Q: What does PBEsol give for Sn₅GeSe₁₂ (No. 5)?
A: The ΔHf is -0.26 eV per atom.

Q: What does MACE-MPA-0 (machine-learned potential) give for FeRuZrSc (No. 216)?
A: The ΔHf is -0.39 eV per atom.

Task: estimate the r2SCAN result for PbSnPd₂F₁₂ (No. 166).
Answer: ΔHf -1.88 eV per atom

Task: estimate the PET-OMat-S (machine-learned potential) result for Cd₆S₅Se (No. 8).
Answer: ΔHf -0.64 eV per atom

Task: estimate the LDA result for IrCa₂Sr (No. 63).
Answer: ΔHf -0.28 eV per atom

Task: estimate the HSE06 result for Sc₃ZnMg₅As₆ (No. 146) (remark: doubtful: it includes the strain energy of another functional's geometry).
Answer: ΔHf -0.83 eV per atom

Q: What does LDA give for GaAgP₂Se₄S₂ (No. 5) (remark: doubtful: it includes the strain energy of another functional's geometry)?
A: The ΔHf is -0.24 eV per atom.

Task: estimate the WC result for ordered Pb₂CdTe₀.₅S₀.₅Se₂ (No. 5).
Answer: ΔHf -0.52 eV per atom

Task: estimate the revTPSS result for Ti2NbSi2 (P4/mbm) (remark: doubtful: it includes the strain energy of another functional's geometry).
Answer: ΔHf -0.87 eV per atom

Task: estimate the LDA result for ordered CdGeP₀.₅As₁.₅ (No. 5) (remark: doubtful: it includes the strain energy of another functional's geometry).
Answer: ΔHf -0.06 eV per atom

Task: estimate the r2SCAN result for Ag₂Ni₄MgLi₁₁ (No. 8).
Answer: ΔHf 0.10 eV per atom

Task: estimate the r2SCAN result for Au₅Fe (No. 12).
Answer: ΔHf 0.05 eV per atom

Q: What does GAM give for ordered CdGa₄P₄Se₀.₅S₀.₅ (No. 6) (remark: doubtful: it includes the strain energy of another functional's geometry)?
A: The ΔHf is -0.35 eV per atom.

Task: estimate the SG4 result for Ga₂CuPt₄La (No. 166) (remark: doubtful: it includes the strain energy of another functional's geometry).
Answer: ΔHf -0.69 eV per atom

Q: What does MACE-MPA-0 (machine-learned potential) give for Al₄Ag₃CuO₈ (No. 166)?
A: The ΔHf is -2.11 eV per atom.

Q: What does r2SCAN give for MoV₂O₆ (No. 136) (remark: doubtful: it includes the strain energy of another functional's geometry)?
A: The ΔHf is -2.42 eV per atom.

Q: What does SevenNet-l3i5 (machine-learned potential) give for CuNi₄Co₃ (No. 99)?
A: The ΔHf is 0.00 eV per atom.

Task: estimate the r2SCAN+rVV10 result for Mn₅Ti₆ZrSc₄P₈ (No. 35) (remark: doubtful: it includes the strain energy of another functional's geometry).
Answer: ΔHf -1.10 eV per atom

Q: What does r2SCAN give for In₂Pd (No. 140)?
A: The ΔHf is -0.44 eV per atom.

Q: What does MS-B86bl give for BiPd₃Ca₂ (No. 166) (remark: doubtful: it includes the strain energy of another functional's geometry)?
A: The ΔHf is -0.65 eV per atom.

Q: What does LDA give for MgHf2O5 (Cmcm) (remark: doubtful: it includes the strain energy of another functional's geometry)?
A: The ΔHf is -3.61 eV per atom.

Task: estimate the mBEEF result for In3Se4 (P-43m) (remark: doubtful: it includes the strain energy of another functional's geometry).
Answer: ΔHf -0.48 eV per atom

Q: What does WC give for ordered InP₀.₇₅As₀.₂₅ (No. 24) (remark: doubtful: it includes the strain energy of another functional's geometry)?
A: The ΔHf is -0.19 eV per atom.

Task: estimate the r2SCAN result for Ni6In2C (Fm-3m).
Answer: ΔHf -0.12 eV per atom